Calculated properties

At the DFT (LDA) level, the (101) surface of white tin (tin) (t_film = 11.3 Å) shows a density of electronic states g(E) within roughly 0.2 eV on either side of the Fermi level of 0.431 states/eV per atom.
At the DFT (LDA) level, the (11-20) surface of AlCu (R-3m) (9.7 Å film) shows a density of electronic states g(E) within roughly 0.2 eV on either side of the Fermi level of 0.392 states/eV per atom.